Q: What does optPBE-vdW give for orthorhombic CaScNi2Al4 (Amm2, No. 38)?
A: The electronic density of states near the Fermi level (within about 0.2 eV) is 0.529 states/eV per atom.

Q: What does vdW-DF-cx give for neutral V_Ta (site 3 of 3) in trigonal Ta5WAl2C4 (P-3m1, No. 164) (relative to the pure elements, supercell of 48 atoms) (remark: doubtful: it includes the strain energy of another functional's geometry)?
A: The E_form is 5.14 eV.